DFT results

1. Sn₃Pd₄ScBa₂ (space group P4̄m2), neutral Pd_{Sn} (5-fold site), 30 atoms per supercell, pure elements as reference: r²SCAN formation energy 1.28 eV
2. CuSrNaF₆ (space group P312), neutral Naᵢ, 27 atoms per supercell, pure elements as reference: r²SCAN (remark: doubtful) formation energy -3.46 eV